Calculated properties

* Al$_{2}$YLa (space group No. 225), lead on the aluminum site (Pb$_{Al}$), 1 in every 16 substituted: PET-OMat-S (machine-learned potential) substitution energy 0.0 eV